Computed values

H⁻ + SiCl₂I⁺ ion-pair channel of gas-phase SiHCl₂I under electron impact by B2GP-PLYP-D3(BJ)//ωB97X-D3(BJ) (remark: not checked against measurements) -> thermochemical onset at 0 K 10.71 eV